LaYCd6 (P4/nmm), 2:2 superlattice
functional: PET-OMAD-S (machine-learned potential)
bulk modulus: 56 GPa

AlSe (aluminium monoselenide) (I4/mmm)
functional: AM05
remark: doubtful: it includes the strain energy of another functional's geometry
formation energy: -0.51 eV per atom

Cs2MnCdBr6 (P-6m2), 2 + 2 superlattice
functional: PET-OMat-S (machine-learned potential)
remark: not the ground state
volume: 36.3 Å³ per atom

BaSrCd2Bi2H2 (P21/m), 2 + 2 superlattice
functional: M08-SO
median energy of the optical transitions: 5.215 eV

In2NbVO8 (Amm2), 1:1 superlattice
functional: LAK
hole mass (harmonic mean over directions): 1.664 m_e

LaAuCuSn2 (P4/nmm)
functional: GGA-PBEsol
calculated band gap: 0.00 eV

ZrTiPt2Ni2Cd2 (P-4m2), 2:2 superlattice
functional: AM05
remark: doubtful: it includes the strain energy of another functional's geometry
formation energy: -0.46 eV per atom

YScAu2Cd2 (P4mm), 4:4 superlattice
functional: GGA-PBEsol
density of states within about 0.4 eV of the Fermi level: 0.497 states/eV per atom

Mg2ZnCdSSe3 (Cm), 1:1 superlattice
functional: HLE16
electron effective mass: 0.24 electron masses

V6GaIr (F4_132), 2:2 superlattice
functional: AM05
remark: doubtful: it includes the strain energy of another functional's geometry
formation energy: -0.37 eV per atom

Hf2Ir3 (I4/mmm)
functional: PET-OMAD-S (machine-learned potential)
volume: 16.7 Å³ per atom

DyCuOSe (P4/nmm)
functional: HSE
magnetic moment: 1.25 μB per atom